Computed values

With PBEsol, we obtain for antifluorite Mg2Sn [Fm-3m] an a of 6.746 angstrom. In the lab, Mg2Sn (Fm-3m) shows a = 6.75 Å (300 K).
With rVV10, we obtain for YLF (YLiF₄) a heat of formation of -3.9 eV/atom.
Calculations on Al₂MgO₄ spinel with revTPSS yield a compression modulus of 190 GPa. Measurements on Al2MgO4 (Fd-3m) find a bulk modulus of 197.9 GPa (spinel, 298 K, adiabatic, from single-crystal constants).
Calculations on hcp Zn [P6₃/mmc] with HSE06+D3 yield a compression modulus of 82 GPa. Experiment gives Zn (P63/mmc) a bulk modulus of 69.4 GPa (hcp, polycrystal, 293 K).